DFT results

## intermetallic Nb5W (C2/m)
r2SCAN meta-GGA results
average Nb-site bond length (first coordination sphere): 3.006 Å